Calculated properties

Q: What does r2SCAN with HSE06 band edges give for a Ga-on-Mg antisite in GaMg2CuSe4 in I-42m (remark: further charges may be stable)?
A: The number of singly occupied orbitals in the +1 charge state is 0.00 and the number of singly occupied orbitals in the 0 charge state is 1.

Task: estimate the r2SCAN result for a configurationally random alloy of ZnSn0.125Ge0.875P2 in I-42d.
Answer: atomic volume 20 Å3/atom

Q: What does r2SCAN+rVV10 with HSE06 band edges give for interstitial Se in arsenic triselenide (As2Se3) in C2/m (in the growth that favours it most) (remark: further charges may be stable)?
A: The defect formation energy of the +2 charge state for E_F at the valence band edge is 1.35 eV, the defect formation energy of the +1 charge state for E_F at the valence band edge is 1.41 eV and the defect formation energy of the 0 charge state for E_F at the valence band edge is 1.54 eV.

Task: estimate the r2SCAN with HSE06 band edges result for a Mg-site vacancy in schafarzikite-type MgSb2O4 (in the growth that favours it most) (remark: further charges may be stable).
Answer: defect formation energy of the +2 charge state for E_F at the valence band edge 5.33 eV, defect formation energy of the -1 charge state for E_F at the valence band edge 5.09 eV and defect formation energy of the -2 charge state for E_F at the valence band edge 6.38 eV

Q: What does r2SCAN+U give for the (0001) surface of CoRuF6 in R-3 (ending in half a plane of Co over 3 F)?
A: The surface energy per unit area is 0.6 J m-2.

Q: What does r2SCAN+rVV10 give for the (001) surface of Ge4SeS3 in Pm (top layer S, then Ge, Ge, S and Se, from the bulk band edges)?
A: The IP is 5.0 eV.

Q: What does r2SCAN+rVV10 with HSE06 band edges give for substitutional Se on the P site in BaP4Te2 in Pnma (site 4c at 0.1 0.25 0.67) (remark: further charges may be stable)?
A: The luminescence band width at room temperature for capture of a hole by the defect with charge -1 is 0.31 eV.

Q: What does HSE06 give for the (100) surface of AlMnYO5 in Pbam (top layer 2 O, then Y, from the bulk band edges)?
A: The IP is 7.0 eV.